Calculated properties

At the r2SCAN level, Rb2K2RuO4 in C2/m (remark: the magnetic order is undecided) shows a largest site-resolved magnetic moment of 0.99 Bohr magnetons, a magnetization of 0.00 T and a lowest energy among non-FM spin configurations, referenced to FM of -1 meV per magnetic atom.
At the r2SCAN+D4 level, H2Cl2O5 in P1 shows a heat of formation of -0.2 eV/atom.
According to r2SCAN+U, FeMoO4Cl in P4/nmm has a net spin moment of 0.0 μB/atom.
At the HSE06 level, Cs2Sn5S11 in P1 shows a calculated Eg^dir of 2.26 eV.